First-principles data

## 4H-SiC, relaxed from P63mc
PET-MAD-S 1.6+D3(BJ) (machine-learned potential) results
E − E(R3m): 2.45 meV/atom